With PBEsol on r²SCAN geometries, we obtain for La on Hf's site (2.8 Å into the monoclinic HfO2(010) from the electrode's outer plane; nearest its centre are La at 0.0 Å, O at 2.3 Å and O at 2.3 Å) in a stack of (010)-oriented monoclinic HfO₂ between two (001)-oriented TiN electrodes with O added at an areal density of 3.7 nm⁻² (remark: atoms' shifts narrowly missed their lab check; one small model of the interface) an initial-state contribution to the defect-induced Hf 4f binding-energy shift of an atom 3.5 Å from the defect's center of -0.19 eV, an initial-state contribution to the defect-induced O 1s binding-energy shift of an atom 3.6 Å from the defect's center of -0.20 eV, an initial-state contribution to the defect-induced Ti 2p binding-energy shift of an atom 3.6 Å from the defect's center of -0.06 eV and an initial-state contribution to the defect-induced Hf 4f binding-energy shift of an atom 3.6 Å from the defect's center of -0.10 eV.

With PBEsol ΔSCF on r²SCAN+rVV10 geometries, we obtain for an I atom (bonded to Hf, and to Ni and Si of the surface) of intact adsorbed HfI4 on pristine NiSi(010) in the Pnma setting with b as the smallest lattice parameter (coverage 0.89 per nm²) (remark: its lab check passed, but had no case like this; the thin slab distorts; the surface is metastable, as it has a lower form; partly dissociated, with a bond stretched by over 18%; at best metastable, as a reacted form is lower) a BE(I 3d5/2) relative to the Fermi edge with single-line experimental calibration of 619.37 eV.

With harmonic transition-state theory on r²SCAN+rVV10//rev-vdW-DF2, we obtain for the reaction Ru(C6H6)(chd)* + O* → Ru(chd)* + cyclo[CH(O)CHCHCHCHCH]* on Ru(10-11) (chd: 1,3-cyclohexadiene) (remark: the same calculation in rev-vdW-DF2 missed its lab check on barriers; an adsorbate's ring lies on the surface, and has nearly left its metal; only an estimate, as no saddle converged) a log10 of the site-normalized backward rate constant in s⁻¹ at unit coverages, 300 °C of -15.6.

Calculations on an O atom (bonded to 1 In and 3 Zn; 2.73 Å from the defect) at an O vacancy holding two H (charge +2; as one H on metal and a hydroxyl; the missing O was bonded to 1 In and 3 Zn; nearest metals Zn at 1.7 Å, In at 1.9 Å, Zn at 2.2 Å, Zn at 2.7 Å and In at 3.3 Å) in amorphous In-Zn mixed oxide with a molar In-to-Zn ratio of 1:2 with HSE06 on r²SCAN geometries (remark: such values missed their lab check; a learned potential made the glass) yield a C_Q(¹⁷O) of -3.74 MHz.

Calculations on an antiparallel bilayer of GaSe-type InS on SnSe2 in AbC AccA stacking (sites lettered from the bottom, anions in capitals, strained to a common lattice) with r²SCAN+rVV10 (remark: not checked against measurements) yield a VBM vs. upper vacuum level (at 0.25 of Γ→M) of -6.393 eV, a layer-projected weight of the valence band maximum (VBM) on layer 1 from the bottom of 100 %, a layer-projected weight of the valence band maximum (VBM) on layer 2 from the bottom of 0.00 %, a conduction band minimum at M relative to the top vacuum level of -5.267 eV, a fraction of the CBM probability density in layer 1 from the bottom of 97 % and a fraction of the CBM probability density in layer 2 from the bottom of 3 %.

With HISS + one-dimensional multiphonon theory with HSE06 coupling, we obtain for an Al monovacancy (VAl) in θ-alumina (on the Al site with 4 O neighbours at a mean 1.77 Å, net spin 1 μB at charge -2 and 0 μB at charge -3) (remark: an unsure charge correction; from an extrapolated curve; near or past the s-wave limit, so it only shows fast capture; such values missed their lab check badly, and real capture can be far faster) a direct nonradiative multiphonon hole capture cross section at room temperature, initial charge state -3 of 2.9e-15 cm².

Calculations on the band of the Si-O stretch of OH bonded to Si (the lower in wavenumber of 2 such; 6 modes per cell) at the reacting site before the step O-H* + Hf(NMe2)4 → O-Hf(NMe2)3* + HNMe2 on 4H-SiC(0001) surface with each topmost Si atom terminated by one OH group (1.0 nm² cell) with rev-vdW-DF2 (remark: not checked against measurements; an idealized termination) yield an IR band intensity per simulation cell (electric field along the surface normal) of 2.4 km/mol.

With DD-r²SCAN, we obtain for the S–Zr complex (SN–ZrAl) in aluminum nitride (in its lowest form at each charge) (remark: not checked against measurements) a relaxation volume (charge state +1, electron reservoir at the VBM) of 21.5 Å³, a ΔV_rel (q = +1, EF = EC) of 28.5 Å³, a biaxial strain coefficient of the formation energy ((001) plane, tensile strain positive) in charge state +1, Fermi energy at the valence-band maximum of -425 meV/%, a rate of change of the formation energy with uniaxial-stress tensile strain along [100], q = +1, Fermi energy at the valence band edge, lowest value over orientations of -174 meV/% and a formation energy change per unit tensile strain under [100] uniaxial stress, highest value over orientations, q = +1, EF at the valence band maximum of -140 meV/%.

Calculations on the reaction Me* → CH2* + H* (ligand's decomposition on a metal; following CH4 → Me* + H) on Cu(111) surface, no adsorbates or surface termination groups (0.88 nm² cell) with transition-state theory on rev-vdW-DF2//r²SCAN+rVV10 yield a log k (base 10, s⁻¹), 100 °C of -3.3, a log k (base 10, s⁻¹), 200 °C of 0.1, a log k (base 10, s⁻¹), 300 °C of 2.4 and a log k (base 10, s⁻¹), 400 °C of 4.0.

Calculations on N on O's site next to Zr on Hf's site in monoclinic HfO2 (P21/c) (charge 0, spin 1/2, on the O site with 3 Hf at a mean 2.08 Å, about C1 symmetry, nucleus: O with 1 Zr at 2.04 Å and 2 Hf at 2.05 to 2.15 Å, 2.79 Å from the atom with the most spin) with PBEsol on HSE06 geometries (remark: this charge is never the stable one) yield a ¹⁷O isotropic hyperfine coupling constant of -9.85 MHz, an anisotropic part b of the ¹⁷O hyperfine interaction (A∥ = a_iso + 2b) of -7.16 MHz and a Voronoi atomic spin population ρ of 0.045 electrons.

With RPBE//r²SCAN+rVV10, we obtain for the reaction H2S(g) → S(surface) + H2(g) on initially bare Rh(111), after adsorbing 12.1 S per nm² (0.75 nm² cell) (remark: r2SCAN+rVV10 missed its lab check; a rebuilt layer, which a real surface needn't reach; r2SCAN+rVV10's magnetism here may be an artefact) a mean reaction energy between zero coverage and this coverage of -0.76 eV.

Calculations on the etch step (*Ge)3GeH + Br2(g) → (*Ge)3GeBr + HBr(g) (Br2 replacing H) on slab of Ge(111) whose top-layer atoms are each capped with one H (1.25 nm² cell) with rev-vdW-DF2//r²SCAN+rVV10 (remark: not checked against measurements) yield an E(separated products) − E(separated reactants) of -1.85 eV.